substrate-free HfO2 film with a thickness of 6 cation layers, cut parallel to the (010) plane of the polar Pca21 crystal, polar axis along c, 2 O replaced by NH on each surface per 26 Å² cell by r2SCAN on r2SCAN+rVV10 geometries (remark: not checked against measurements; the bare film is only metastable) -> energy per O-to-NH exchange on the clean film by reaction with NH3 and loss of H2O (products minus reactants) 0.922 eV
slab model of the tetragonal ZrO2 (112) surface (P42/nmc, free-standing, 8 cation layers), hkl for a 3.6 × 3.6 × 5.2 Å cell, 3 O_ads (peroxo) per 37 Å² cell per side by one-shot HSE06 on r2SCAN+rVV10 orbitals and geometries (remark: not checked against measurements; the bare film is only metastable) -> oxygen adsorption energy E_ads per adatom in the peroxo configuration, with respect to the clean film and O2 (exothermic if negative) 0.489 eV, shift in bulk-based ionization potential from the bare-slab value (averaged over both surfaces) 1.62 eV